DFT results

Nb2WVC4 (P3m1)
functional: PET-OMat-S (machine-learned potential)
formation energy from the elements: -0.16 eV/atom

tetragonal CuIn₂PSe₂ (#119)
functional: revTPSS
formation energy from the elements: -0.28 eV/atom